Computed values

Within PET-OMat-S (machine-learned potential), CaHgNi4 [F-43m] (remark: without LO-TO splitting) is found to have a top optical phonon of 275 cm-1.